| Compound | Space group | Case | Method | Result |
|---|---|---|---|---|
| Ti3InBi5 | P6/mmm, hexagonal | - | r2SCAN+rVV10 | formation energy -0.13 eV/atom |
| Y4Cu2ZnAl | R-3m, rhombohedral | - | r²SCAN | electrons per atom (filled shells, Al 3p) 2.6; band centre from the Fermi level (filled shells, Al 3p) -1.82 eV |
| La12GaSi5 | Immm, orthorhombic | - | r²SCAN | field gradient Vzz (Ga) -4.79 ×10²¹ V/m²; field gradient's asymmetry (Ga) 0.73; quadrupole coupling size (Ga) 19.8 MHz; highest NQR line (Ga) 10.7 MHz |
| NbRhSb | F-43m | - | r²SCAN | shear modulus 46.1 GPa; Young's modulus 126 GPa; Poisson ratio 0.37; density 8.89 g/cm³; hydrostatic bulk modulus 164 GPa; universal anisotropy index 0.00 |
| Sc2MgIr4Ga | P4/mmm, tetragonal | - | r²SCAN | absorption of a small sphere in water (400 to 700 nm) 17 μm²/μm³; absorption of a small sphere in water (700 to 1350 nm) 4.9 μm²/μm³ |
| Pd6CuIn3 | P21/m | - | r²SCAN | mean Bader charge (Pd) -0.39 e; mean Bader charge (Cu) 0.18 e; mean Bader charge (In) 0.73 e |
| GdUTe6 | Amm2 | - | r2SCAN+rVV10 | magnetisation 0.13 T; spin polarisation at Fermi level 39 % |
| Sr2VMoO6 | Cmme, orthorhombic | - | r2SCAN+U | electron mass (along a) 0.24 m_e; electron mass (along b) 2.8 m_e; electron mass (along c) 3.3 m_e |
| AcWO4 | C2/c | - | r2SCAN+U | field gradient Vzz (Ac) 27.9 ×10²¹ V/m²; field gradient's asymmetry (Ac) 0.88; field gradient Vzz (W) 9.72 ×10²¹ V/m²; field gradient's asymmetry (W) 0.65 |
| Mg2PuN3 | Pnma, orthorhombic | - | HSE06 | calculated least direct gap 2.53 eV |
| U2V2O11 (uranyl divanadate) | P2_1/c, monoclinic | - | r2SCAN+SOC | valence spin splitting 0.00 meV; valence spin splitting coefficient α 0.00 eV Å; conduction spin splitting 0.00 meV; conduction spin splitting coefficient α 0.00 eV Å |
| Sc5Au2Sb | I4/mcm, tetragonal | - | r²SCAN | width of hyperbolic range 0.00 eV; mean interband ε2 from 800 to 2500 nm 35 |
| BaAg2CrS4 | I222, orthorhombic | - | r²SCAN | hole mass (along a) 0.43 m_e; hole mass (along c) 0.56 m_e; hole mass (along b) 0.66 m_e |
| C8H8ClN3S | P-1, triclinic | - | r2SCAN+rVV10 | mean Bader charge (C) 0.20 e; mean Bader charge (H) 0.22 e; mean Bader charge (N) -0.99 e; mean Bader charge (S) -0.14 e; mean Bader charge (Cl) -0.25 e |
| CsLiPuCl4 | P21/m | - | r2SCAN+rVV10 | magnetic moment 0.86 μB/atom |
| Zr6IrC4 | Cmcm | 193Ir Mössbauer spectrum | r²SCAN | isomer shift against Ir metal (Ir) 2.67 mm/s |